First-principles data

When PuNi2Ge2 (I4/mmm) (gap: HSE06, wavelength: 248, period: 100, width: 30, height: 225) is calculated with Meep, on r²SCAN, the 248 nm extinction ratio as a wire-grid polarizer is 57.2 dB and the wire-grid transmittance T at λ = 248 nm is 29 %.

When AcPd2Tl (Pmma) is calculated with Meep, on r²SCAN, the 248 nm extinction ratio as a wire-grid polarizer is 19.5 dB and the wire-grid transmittance T at λ = 248 nm is 43 %.

We ran Meep, on r²SCAN on V6MnGe (P4/mmm) and found that its 248 nm extinction ratio as a wire-grid polarizer is 28.3 dB and its wire-grid transmittance T at λ = 248 nm is 54 %.

We ran Meep, on r²SCAN on Fe13Pt3 (Amm2) and found that its 248 nm extinction ratio as a wire-grid polarizer is 21.4 dB and its wire-grid transmittance T at λ = 248 nm is 46 %.

We ran Meep, on r²SCAN on La3ZrPd12 (P4/mmm) and found that its 248 nm extinction ratio as a wire-grid polarizer is 30.9 dB and its wire-grid transmittance T at λ = 248 nm is 50 %.

We ran Meep, on r²SCAN on Fe6CoGe (R-3m) and found that its 248 nm extinction ratio as a wire-grid polarizer is 21.6 dB and its wire-grid transmittance T at λ = 248 nm is 45 %.

When Li5Cu2Ni3O10 (P-1) (gap: HSE06, wavelength: 248, period: 100, width: 30, height: 150) is calculated with Meep, on r²SCAN with the gap of HSE06, the 248 nm extinction ratio as a wire-grid polarizer is 32.4 dB and the wire-grid transmittance T at λ = 248 nm is 44 %.

When ordered In1.5Ga0.5TiO5 (P2_1) is calculated with Meep, on r²SCAN+U with the gap of HSE06, the 248 nm extinction ratio as a wire-grid polarizer is 18.1 dB and the wire-grid transmittance T at λ = 248 nm is 51 %.

When AuGe (P63/mmc) is calculated with Meep, on r²SCAN, the 248 nm extinction ratio as a wire-grid polarizer is 16.3 dB and the wire-grid transmittance T at λ = 248 nm is 41 %.

When PuPb2 (I4_1/amd) is calculated with Meep, on r²SCAN, the 248 nm extinction ratio as a wire-grid polarizer is 23.7 dB and the wire-grid transmittance T at λ = 248 nm is 48 %.

We ran Meep, on r²SCAN on Hf2PtCu (P2_1/m) and found that its 248 nm extinction ratio as a wire-grid polarizer is 35.0 dB and its wire-grid transmittance T at λ = 248 nm is 44 %.

When Zr6FeTe2 (P-62m) is calculated with Meep, on r²SCAN, the 248 nm extinction ratio as a wire-grid polarizer is 27.5 dB and the wire-grid transmittance T at λ = 248 nm is 46 %.

We ran Meep, on r²SCAN on TiW2Ge6 (C222) and found that its 248 nm extinction ratio as a wire-grid polarizer is 37.7 dB and its wire-grid transmittance T at λ = 248 nm is 46 %.

When NiTeO4 (P2_1/c) is calculated with Meep, on r²SCAN+U with the gap of HSE06, the 248 nm extinction ratio as a wire-grid polarizer is 10.4 dB and the wire-grid transmittance T at λ = 248 nm is 67 %.

We ran Meep, on r²SCAN on MgPt3Ga3 (Ia-3d) (gap: HSE06, wavelength: 248, period: 100, width: 30, height: 150) and found that its 248 nm extinction ratio as a wire-grid polarizer is 26.1 dB and its wire-grid transmittance T at λ = 248 nm is 45 %.

We ran Meep, on r²SCAN+U with the gap of HSE06 on Fe9O10 (P-1) and found that its 248 nm extinction ratio as a wire-grid polarizer is 14.7 dB and its wire-grid transmittance T at λ = 248 nm is 60 %.

When YMgTl (P-62m) is calculated with Meep, on r²SCAN, the 248 nm extinction ratio as a wire-grid polarizer is 23.6 dB and the wire-grid transmittance T at λ = 248 nm is 47 %.

We ran Meep, on r²SCAN on Ba4Ir3O10 (Cmce) and found that its 248 nm extinction ratio as a wire-grid polarizer is 16.3 dB and its wire-grid transmittance T at λ = 248 nm is 58 %.

We ran Meep, on r²SCAN with the gap of HSE06 on MgB2C2 (Pnnm) and found that its 248 nm extinction ratio as a wire-grid polarizer is 28.5 dB and its wire-grid transmittance T at λ = 248 nm is 45 %.

We ran Meep, on r²SCAN on RbAu4Sb4 (P4_2/nmc) and found that its 248 nm extinction ratio as a wire-grid polarizer is 18.1 dB and its wire-grid transmittance T at λ = 248 nm is 43 %.

When Nd2Mn3Sb4S12 (P-1) (gap: HSE06, wavelength: 248, period: 100, width: 30, height: 200) is calculated with Meep, on r²SCAN with the gap of HSE06, the 248 nm extinction ratio as a wire-grid polarizer is 53.2 dB and the wire-grid transmittance T at λ = 248 nm is 30 %.

We ran Meep, on r²SCAN+rVV10 on Sb16Se3 (R-3m) and found that its 248 nm extinction ratio as a wire-grid polarizer is 17.8 dB and its wire-grid transmittance T at λ = 248 nm is 44 %.

When Mn (Im-3m) is calculated with Meep, on r²SCAN, the 248 nm extinction ratio as a wire-grid polarizer is 29.7 dB and the wire-grid transmittance T at λ = 248 nm is 51 %.

We ran Meep, on r²SCAN on MgAu4In (Cmmm) and found that its 248 nm extinction ratio as a wire-grid polarizer is 15.5 dB and its wire-grid transmittance T at λ = 248 nm is 40 %.